PBE+U gives Al2Eu4Si3 in P6_3/mmc a largest spin moment on one atom of 6.820 μB.
GGA-PBE predicts that CaLi3MnN3 in R-3 has a largest spin moment on one atom of 1.575 μB.
PBE+U gives Ag2CdF7Fe in Imma a largest spin moment on one atom of 4.420 μB.
GGA-PBE gives an atomically thin sheet of vanadium disulfide (VS2) a largest spin moment on one atom of 1.157 μB.
PBE+U predicts that Gd5Ni9As4P3 in P-6 has a largest spin moment on one atom of 6.900 μB.
r²SCAN predicts that B2CrO6Sc in R-3 has a largest spin moment on one atom of 2.910 μB.
r²SCAN gives AsBCo3O7 in Cm a largest spin moment on one atom of 2.690 μB.
PBE0 gives ilmenite-type manganese metastannate in R-3 a largest spin moment on one atom of 4.576 μB.
GGA-PBE predicts that Co7MgO8 in P3m1 (remark: not the ground state) has a largest spin moment on one atom of 2.554 μB.
PBE+U gives GdMgSn in Pnma a largest spin moment on one atom of 7.060 μB.
GGA-PBE predicts that CFe17Y2 in C2/m has a largest spin moment on one atom of 2.640 μB.
HSE03 predicts that O5VW in Pmn2_1 has a largest spin moment on one atom of 0.678 μB.
PBE+U gives FeO6Sc2Sr2 in P1 a largest spin moment on one atom of 4.200 μB.
GGA-PBE predicts that O4TiV in Cm (+2% strain applied along the [010] axis) has a largest spin moment on one atom of 0.999 μB, an energy relative to the unstrained cell of 3.153 meV/atom and a uniaxial stress, positive in tension of 4.434 GPa.
r²SCAN predicts that PdCrAsO4 in C2/c has a largest spin moment on one atom of 3.690 μB.
HSE gives rubidium tetrafluoroferrate(III) (RbFeF4) in P4/mmm a largest spin moment on one atom of 4.316 μB.